Simulation summary

[HSE06 at r2SCAN's lattice] HfZrO4 in Pc, Si on Hf's site next to Ta on Hf's site, polar orthorhombic phase, Hf and Zr in alternate (001) planes, charge +1, C1 symmetry, local vibrational mode: the 2nd highest of 3, mostly of atoms other than the defect's Si (remark: its lab check passed, but had no case like this): ω_harm = 890 cm⁻¹
[HSE06 on r2SCAN geometries] amorphous 1:1:4 indium-gallium-zinc oxide, Zn atom (with a share of the trapped electrons; neighbours O at 1.97, 2.09 and 2.11 Å; nearest metal Zn at 2.42 Å; 1.53 Å from the defect) at an O vacancy with one H 4.2 Å away (charge -1; as H on metal; the missing O was bonded to 4 Zn; the metals nearest to the vacant site are Zn at 1.5 Å, Zn at 1.7 Å, In at 2.1 Å, Zn at 2.7 Å and Zn at 3.3 Å) (remark: such values missed their lab check; a learned potential made the glass; it may ionize in a larger cell; metals trap two of the electrons, and in HSE06 such forms are almost never as stable as charge +1): C_Q (e²qQ/h) of ⁶⁷Zn = 14.1 MHz, EFG asymmetry parameter η = 0.65
[r2SCAN] Cl on the Al site at the coincidence interface between RuAl(110) and O-terminated α-quartz SiO2(0001), A = 1.26 nm² per solute, coincidence lattice of 10:6 surface meshes, azimuthal rotation 0°, SiO2 strained by 1.1% and -1% (remark: this method missed its lab check; an idealized interface, with no sites tried inside the SiO2; the partner has distorted; may not be fully relaxed; the host has moments that may be an artifact; the interface was relaxed in a higher electronic state; a lower, rearranged form isn't counted; the conductor would break within itself first; the fracture surfaces are metastable; the bare oxygen-rich face may have a lower form): change in Griffith work of interfacial separation per solute atom (Rice-Wang, negative if embrittling), solute on the RuAl fracture surface = -1.56 eV, shift in the work of separation per unit interface area due to segregation, for cleavage leaving the solute on RuAl = -0.20 J/m2
[r2SCAN] amorphous 3:1:1 indium-gallium-zinc oxide, O atom (bonded to 1 In and 2 Ga; 3.69 Å from the defect) at interstitial H (charge +1; as a hydroxyl; nearest metals In at 2.4 Å, Zn at 2.6 Å, In at 2.6 Å, In at 2.9 Å and Ga at 3.0 Å) (remark: such values missed their lab check; a learned potential made the glass; the sign means little, as η is near 1): nuclear quadrupole coupling constant C_Q of ¹⁷O = 4.81 MHz, EFG asymmetry parameter η = 0.95
[PBEsol] low-cristobalite SiO2(101) (single-silanol coverage: 4.9 nm⁻²), band of the umbrella of CH3 bonded to O (3 modes per cell) at the reacting site before the step O-Hf(OMe)3* → O-HfH(OMe)2* + H2C=O (earlier: Hf(OMe)4 monomer binds at O-H and loses OMe as MeOH), slab model with a cell area of 1.6 nm² (remark: not checked against measurements; rough, from few k-points): infrared intensity per cell, sum of the two in-plane polarizations = 4.0 km/mol
[HSE06] bixbyite yttrium oxide, Al–vacancy defect pair (Al(Y)–V(O)), charge -1, spin 1/2, on the Y site with 6 O at a mean 2.28 Å, about C1 symmetry, nucleus: O with 1 Al at 1.80 Å and 3 Y at 2.30 to 2.39 Å, 4.39 Å from the atom with the most spin: ¹⁷O A-tensor eigenvalue of smallest magnitude = -9.52 MHz, ¹⁷O principal hyperfine coupling constant (middle by magnitude) = -11.2 MHz, largest-magnitude principal value of the ¹⁷O hyperfine tensor = -22.2 MHz, core-polarisation term of the isotropic ¹⁷O HFCC = 2.19 MHz
[rev-vdW-DF2] cross-layer C_SeV_Se complex in suspended monolayer 2H-MoSe2 (remark: a lower bound, as the guest's own compounds aren't counted; not checked against measurements): E_form (neutral), Mo-rich, C from graphite = 2.75 eV, E_form (neutral), Se-rich, C from graphite = 4.59 eV
[r2SCAN] amorphous In-Zn oxide (In:Zn = 1:3), 12 non-hydroxyl O atoms (those within 4 Å of the defect) at interstitial H (charge +1; as a hydroxyl; nearest metals Zn at 2.3 Å, Zn at 2.4 Å, In at 2.7 Å, Zn at 2.9 Å and Zn at 3.2 Å) (remark: not checked against measurements; a learned potential made the glass; includes a lasting rearrangement of the glass; without the cell's charged background, about 0.2 eV higher per unit of positive charge): average initial-state O 1s core-level binding energy shift relative to the same atoms in the defect-free structure = 0.04 eV